Relaxed structures from a DFT study of Ir on C's site in SiC (P63mc); 4H polytype, quasi-cubic (k) C site, Ir relaxed off the site

They can include metastable forms, forms that only their symmetry keeps from distorting, and reference structures, such as a clean host or a free molecule. Many lattices were held, and may come from another functional.

A supercell with the defect (35 C, 1 Ir and 36 Si atoms, charge -1), relaxed in r2SCAN:
72
Lattice="9.228 0 0 4.614 7.9917 0 0 0 10.0714" pbc="T T T"
Si 1.537 2.661 0.011
Si 4.614 2.663 0.012
Si 7.687 7.99 0.012
C 6.109 0.07 1.824
C 3.119 5.254 1.823
C 9.175 5.297 1.839
C 4.615 2.662 1.898
C 7.676 2.691 1.88
C 10.77 2.679 1.891
C 6.171 5.298 1.879
C 7.705 7.985 1.893
Ir 13.393 7.729 2.063
Si 3.07 1.772 2.517
Si 6.16 1.784 2.507
Si 9.228 1.856 2.545
Si 4.627 4.44 2.507
Si 7.681 4.433 2.492
Si 10.74 4.483 2.527
Si 6.223 7.06 2.545
Si 9.251 7.059 2.527
Si 11.547 6.664 2.821
C 3.079 1.777 4.418
C 6.162 1.778 4.41
C 9.239 1.814 4.445
C 4.622 4.446 4.409
C 7.697 4.442 4.393
C 10.771 4.422 4.43
C 6.192 7.091 4.446
C 9.216 7.116 4.43
C 12.294 7.098 4.486
Si 0.022 0.011 4.999
Si 4.62 2.666 5.027
Si 7.697 2.679 5.032
Si 6.17 5.323 5.033
Si 9.233 5.33 5.033
Si 3.082 0.007 5.056
Si 6.132 0.018 5.074
Si 1.547 2.664 5.056
Si 3.082 5.3 5.073
C 0.005 0.001 6.9
C 3.079 0.007 6.933
C 6.141 0.007 6.938
C 1.546 2.661 6.934
C 4.618 2.665 6.918
C 7.69 2.676 6.91
C 3.077 5.313 6.937
C 6.164 5.319 6.911
C 9.23 5.328 6.923
Si 7.691 0.899 7.523
Si 4.626 6.208 7.522
Si 1.542 0.889 7.551
Si 4.606 0.896 7.568
Si 3.08 3.54 7.567
Si 9.233 3.549 7.552
Si 6.154 3.551 7.556
Si 7.691 6.22 7.552
Si 10.768 6.215 7.558
C 1.548 0.893 9.432
C 4.606 0.892 9.446
C 7.679 0.909 9.386
C 3.077 3.542 9.445
C 6.152 3.55 9.445
C 9.231 3.547 9.436
C 4.628 6.193 9.385
C 7.689 6.22 9.436
C 10.769 6.216 9.445
Si 6.16 0.014 10.048
Si 3.094 5.326 10.047
Si 4.61 7.987 9.97
Si 7.692 2.664 10.067
Si 6.154 5.327 10.066
Si 9.217 5.32 10.059

A supercell with the defect (127 C, 1 Ir and 128 Si atoms, charge -1), relaxed in r2SCAN:
256
Lattice="12.304 0 0 6.152 10.6556 0 0 0 20.1428" pbc="T T T"
Si 4.61 2.661 0.004
Si 7.688 2.66 0.001
Si 13.838 2.661 0.001
Si 6.148 5.328 0.001
Si 9.225 5.326 0.002
Si 12.305 5.327 0.002
Si 15.378 5.329 0.005
Si 10.766 7.993 0.002
Si 9.223 10.654 0.001
Si 12.304 10.653 0.005
C 9.184 0.079 1.826
C 4.662 7.913 1.826
C 13.781 7.956 1.844
C 3.091 -0.001 1.888
C 4.613 2.663 1.892
C 7.685 2.669 1.89
C 10.749 2.72 1.883
C 13.849 2.679 1.888
C 6.154 5.32 1.891
C 9.225 5.326 1.889
C 12.297 5.32 1.89
C 15.372 5.333 1.89
C 7.73 7.949 1.883
C 10.756 7.989 1.89
C 12.304 10.647 1.89
Ir 18 10.394 2.059
Si 3.072 1.775 2.52
Si 6.155 1.768 2.516
Si 9.236 1.796 2.511
Si 12.294 1.86 2.549
Si 4.608 4.447 2.516
Si 7.687 4.438 2.515
Si 13.847 4.45 2.518
Si 10.757 4.457 2.516
Si 6.173 7.101 2.511
Si 9.238 7.087 2.516
Si 12.287 7.094 2.502
Si 15.347 7.14 2.534
Si 7.757 9.717 2.55
Si 13.856 9.721 2.534
Si 10.777 9.767 2.518
Si 16.155 9.326 2.825
C 3.078 1.778 4.421
C 6.155 1.778 4.417
C 9.236 1.781 4.417
C 4.617 4.441 4.417
C 7.693 4.442 4.414
C 10.766 4.448 4.416
C 13.846 4.444 4.418
C 6.161 7.109 4.417
C 9.235 7.1 4.416
C 12.305 7.105 4.407
C 15.382 7.081 4.441
C 10.771 9.769 4.418
C 13.823 9.78 4.44
C 12.314 1.819 4.454
C 7.731 9.755 4.454
C 16.907 9.761 4.492
Si 0.02 0.011 5.009
Si 6.143 0.006 5.049
Si 4.617 2.666 5.035
Si 7.692 2.665 5.034
Si 10.768 2.676 5.047
Si 3.077 5.317 5.05
Si 6.154 5.329 5.034
Si 9.23 5.329 5.037
Si 12.306 5.332 5.033
Si 7.702 7.987 5.048
Si 10.77 7.991 5.033
Si 13.843 7.992 5.039
Si 3.091 0.001 5.052
Si 9.206 0.019 5.082
Si 1.546 2.676 5.052
Si 4.62 7.963 5.082
C 0.003 0.002 6.922
C 3.083 0.004 6.94
C 6.147 0.006 6.941
C 1.545 2.667 6.94
C 4.616 2.665 6.93
C 7.69 2.665 6.928
C 10.763 2.669 6.936
C 3.079 5.32 6.942
C 6.153 5.327 6.928
C 9.228 5.328 6.929
C 12.305 5.329 6.926
C 7.693 7.987 6.936
C 10.768 7.992 6.926
C 13.841 7.991 6.932
C 9.221 0.008 6.956
C 4.617 7.981 6.956
Si 1.538 0.887 7.557
Si 4.613 0.892 7.567
Si 7.682 0.893 7.569
Si 10.771 0.89 7.559
Si 3.079 3.549 7.567
Si 6.152 3.551 7.555
Si 9.226 3.552 7.559
Si 12.305 3.553 7.557
Si 4.614 6.205 7.569
Si 7.69 6.213 7.559
Si 10.766 6.216 7.554
Si 13.843 6.213 7.557
Si 6.156 8.883 7.559
Si 9.23 8.88 7.557
Si 12.303 8.881 7.557
Si 15.377 8.877 7.563
C 10.764 6.214 9.449
C 1.537 0.886 9.453
C 4.612 0.889 9.459
C 7.685 0.889 9.459
C 10.766 0.887 9.453
C 3.076 3.548 9.459
C 6.15 3.55 9.451
C 9.225 3.55 9.453
C 12.303 3.551 9.452
C 4.613 6.21 9.459
C 7.688 6.213 9.453
C 13.841 6.213 9.452
C 6.152 8.879 9.453
C 9.227 8.878 9.452
C 12.302 8.879 9.452
C 15.377 8.877 9.455
Si 0 0 10.073
Si 3.075 0 10.074
Si 6.149 0 10.076
Si 9.227 0 10.073
Si 1.538 2.662 10.074
Si 4.614 2.664 10.078
Si 7.688 2.665 10.076
Si 10.765 2.664 10.072
Si 3.075 5.325 10.076
Si 6.152 5.325 10.076
Si 9.227 5.327 10.072
Si 12.303 5.327 10.072
Si 4.614 7.99 10.073
Si 7.69 7.991 10.072
Si 10.766 7.991 10.072
Si 13.84 7.99 10.073
C 0 0 11.958
C 3.076 0 11.959
C 6.151 0 11.961
C 9.227 0 11.958
C 1.538 2.664 11.959
C 4.615 2.664 11.963
C 7.689 2.665 11.961
C 10.766 2.665 11.958
C 3.076 5.327 11.961
C 6.152 5.326 11.961
C 9.228 5.328 11.957
C 12.304 5.328 11.957
C 4.614 7.991 11.958
C 7.691 7.991 11.958
C 10.767 7.991 11.957
C 13.841 7.991 11.958
Si 3.077 1.777 12.59
Si 6.153 1.777 12.592
Si 9.228 1.777 12.588
Si 12.305 1.777 12.587
Si 4.615 4.44 12.592
Si 7.692 4.441 12.591
Si 10.767 4.442 12.587
Si 13.842 4.441 12.589
Si 6.153 7.104 12.588
Si 9.23 7.103 12.587
Si 12.305 7.104 12.589
Si 15.38 7.104 12.588
Si 7.691 9.768 12.587
Si 10.766 9.767 12.589
Si 13.842 9.767 12.588
Si 16.918 9.768 12.587
C 3.078 1.778 14.481
C 6.154 1.778 14.482
C 9.229 1.779 14.477
C 12.306 1.78 14.475
C 4.616 4.441 14.482
C 7.693 4.442 14.48
C 10.768 4.445 14.475
C 13.843 4.442 14.478
C 6.154 7.104 14.477
C 9.233 7.104 14.475
C 12.306 7.105 14.48
C 15.38 7.104 14.477
C 7.693 9.768 14.475
C 10.768 9.768 14.478
C 13.841 9.768 14.477
C 16.919 9.769 14.475
Si 0.002 0.001 15.096
Si 3.078 -0.001 15.103
Si 6.151 0.001 15.104
Si 9.226 -0.001 15.098
Si 4.615 2.665 15.108
Si 7.691 2.666 15.106
Si 10.767 2.67 15.097
Si 13.842 2.666 15.103
Si 3.076 5.328 15.104
Si 6.154 5.328 15.106
Si 9.23 5.329 15.105
Si 12.304 5.329 15.105
Si 4.612 7.991 15.098
Si 7.695 7.99 15.097
Si 10.767 7.992 15.105
Si 13.842 7.992 15.105
C 0.001 0.001 16.973
C 6.149 0.001 16.985
C 9.221 -0.001 16.976
C 4.613 2.664 16.992
C 7.689 2.666 16.988
C 10.765 2.675 16.973
C 13.842 2.667 16.984
C 3.075 5.325 16.985
C 6.153 5.326 16.988
C 9.229 5.329 16.989
C 12.303 5.328 16.989
C 7.699 7.986 16.973
C 10.766 7.991 16.989
C 13.841 7.991 16.989
C 16.914 7.987 16.976
C 9.23 10.654 16.984
Si 1.542 0.89 17.609
Si 4.613 0.886 17.627
Si 7.684 0.888 17.619
Si 10.757 0.898 17.589
Si 3.074 3.551 17.627
Si 6.15 3.551 17.627
Si 9.226 3.552 17.622
Si 12.303 3.552 17.622
Si 4.612 6.21 17.619
Si 7.689 6.214 17.623
Si 10.765 6.215 17.626
Si 13.842 6.212 17.622
Si 6.156 8.867 17.589
Si 9.227 8.878 17.622
Si 12.301 8.881 17.622
Si 15.38 8.88 17.62
C 1.547 0.893 19.492
C 4.611 0.885 19.517
C 7.68 0.888 19.502
C 10.749 0.911 19.453
C 6.148 3.549 19.518
C 3.072 3.55 19.517
C 9.223 3.553 19.513
C 12.302 3.551 19.513
C 4.61 6.206 19.503
C 7.688 6.21 19.513
C 10.764 6.214 19.518
C 13.84 6.208 19.506
C 6.163 8.853 19.454
C 9.227 8.877 19.513
C 12.297 8.881 19.506
C 15.379 8.878 19.512
Si 18.447 10.651 20.035
Si 9.233 0.013 20.116
Si 10.763 2.667 20.139
Si 4.629 7.989 20.117
Si 7.691 7.987 20.139
Si 13.828 7.983 20.13

A supercell with the defect (35 C, 1 Ir and 36 Si atoms, charge -1), relaxed in HSE06 with r2SCAN's correction to the forces for the k-mesh:
72
Lattice="9.2062 0 0 4.6031 7.9728 0 0 0 10.0483" pbc="T T T"
Si 4.599 2.655 0.015
Si 10.734 2.652 0.01
Si 7.662 7.969 0.011
C 6.098 0.064 1.827
C 3.108 5.249 1.826
C 9.152 5.284 1.836
C 4.602 2.656 1.897
C 7.656 2.683 1.878
C 10.74 2.664 1.886
C 6.153 5.286 1.876
C 7.676 7.968 1.887
Ir 13.323 7.69 2.075
Si 3.064 1.769 2.513
Si 6.147 1.78 2.505
Si 9.203 1.839 2.539
Si 4.616 4.433 2.505
Si 7.663 4.424 2.489
Si 10.711 4.457 2.519
Si 6.195 7.049 2.539
Si 9.213 7.049 2.519
Si 11.488 6.632 2.839
C 3.078 1.78 4.409
C 6.154 1.782 4.402
C 9.224 1.816 4.436
C 4.618 4.442 4.401
C 7.685 4.439 4.384
C 10.753 4.417 4.418
C 6.183 7.083 4.436
C 9.199 7.108 4.418
C 12.276 7.091 4.473
Si 0.027 0.017 4.988
Si 3.077 0.012 5.047
Si 1.546 2.661 5.048
Si 4.611 2.664 5.018
Si 7.682 2.678 5.022
Si 6.159 5.316 5.022
Si 9.215 5.322 5.018
Si 6.12 0.024 5.063
Si 3.08 5.291 5.063
C 0.004 0.002 6.886
C 3.071 0.008 6.921
C 6.127 0.007 6.924
C 1.542 2.655 6.921
C 4.607 2.659 6.904
C 7.671 2.67 6.896
C 3.07 5.302 6.922
C 6.149 5.307 6.896
C 9.209 5.316 6.906
Si 1.533 0.884 7.538
Si 7.67 0.895 7.508
Si 6.137 3.541 7.541
Si 9.208 3.539 7.535
Si 4.612 6.193 7.507
Si 7.67 6.203 7.535
Si 10.739 6.199 7.541
Si 4.592 0.892 7.554
Si 3.07 3.53 7.553
C 1.532 0.884 9.415
C 4.588 0.884 9.428
C 7.654 0.901 9.367
C 3.062 3.529 9.427
C 6.129 3.536 9.425
C 9.201 3.534 9.415
C 4.609 6.174 9.366
C 7.662 6.2 9.415
C 10.735 6.196 9.424
Si 6.142 0.01 10.028
Si 7.669 2.654 10.046
Si 3.081 5.314 10.027
Si 6.134 5.313 10.045
Si 9.19 5.306 10.036
Si 13.797 7.964 9.963

A supercell with the defect (35 C, 1 Ir and 36 Si atoms, charge -1), relaxed in PBEsol with r2SCAN's correction to the forces for the k-mesh:
72
Lattice="9.2371 0 0 4.6185 7.9995 0 0 0 10.0796" pbc="T T T"
Si 4.614 2.663 0.017
Si 10.769 2.659 0.008
Si 7.686 7.996 0.009
C 6.114 0.061 1.835
C 3.113 5.263 1.834
C 9.19 5.305 1.846
C 4.617 2.664 1.904
C 7.683 2.692 1.883
C 10.774 2.666 1.889
C 6.174 5.303 1.882
C 7.694 7.995 1.892
Ir 13.365 7.714 2.085
Si 3.075 1.776 2.521
Si 6.168 1.786 2.513
Si 9.231 1.844 2.548
Si 4.631 4.448 2.513
Si 7.691 4.44 2.497
Si 10.749 4.458 2.523
Si 6.212 7.069 2.548
Si 9.233 7.081 2.523
Si 11.525 6.653 2.851
C 3.09 1.787 4.422
C 6.176 1.79 4.415
C 9.256 1.825 4.449
C 10.792 4.436 4.427
C 4.636 4.459 4.415
C 7.713 4.456 4.396
C 6.206 7.107 4.449
C 9.234 7.134 4.427
C 12.317 7.116 4.489
Si 0.028 0.018 4.998
Si 4.628 2.675 5.033
Si 7.708 2.689 5.038
Si 6.181 5.334 5.038
Si 9.248 5.342 5.033
Si 3.089 0.013 5.063
Si 6.142 0.027 5.079
Si 1.554 2.672 5.064
Si 3.092 5.31 5.078
C 0.005 0.001 6.904
C 3.082 0.007 6.942
C 6.147 0.008 6.946
C 1.548 2.663 6.943
C 4.623 2.668 6.925
C 7.698 2.68 6.918
C 3.081 5.319 6.945
C 6.171 5.325 6.918
C 9.241 5.334 6.926
Si 7.698 0.898 7.53
Si 4.628 6.215 7.529
Si 1.537 0.886 7.561
Si 4.608 0.896 7.578
Si 3.081 3.541 7.578
Si 6.158 3.553 7.565
Si 9.239 3.552 7.558
Si 7.697 6.224 7.558
Si 10.776 6.22 7.564
C 1.535 0.886 9.444
C 7.679 0.905 9.398
C 9.232 3.546 9.445
C 4.625 6.194 9.396
C 7.688 6.221 9.445
C 4.602 0.887 9.459
C 3.071 3.541 9.457
C 6.149 3.548 9.455
C 10.772 6.217 9.454
Si 13.841 7.99 9.996
Si 6.163 0.01 10.061
Si 7.695 2.664 10.078
Si 3.091 5.332 10.06
Si 6.155 5.33 10.077
Si 9.222 5.324 10.068
